First-principles data

a Σ5(310) GB in Cu with interstitial C at site 2 was studied in r²SCAN (CP2K, on a learned potential's structure, mesh ang: 28, transmission mesh ang: 130), where its resistance-area product equals 0.614 fΩ m². Within LDA (CP2K, unrelaxed, basis: double-ζ polarised, grid ry: 600, mesh ang: 27, reach ang: 12, transmission mesh ang: 130), a clean Σ9(221) boundary in copper is found to have a resistance-area product of 0.252 fΩ m². Within LDA (SIESTA, on a learned potential's structure, basis: double-ζ polarised, mesh ang: 28, transmission mesh ang: 130), a Σ9(114) boundary in molybdenum with sulfur substituting for the host atom at the large-volume site is found to have a resistance-area product of 0.899 fΩ m².